Computed values

1. ilmenite-type zinc metagermanate (R$\bar{3}$): HSEsol theoretical electronic band gap 4.36 eV
2. YTaNbGe$_2$ (F222): r²SCAN DOS near E$_F$ (about ±0.4 eV) 0.300 states/eV per atom, excess enthalpy over a mechanical mixture of I4/mmm YTa$_2$Ge$_2$ and I4/mmm YNb$_2$Ge$_2$ 0.634 meV/atom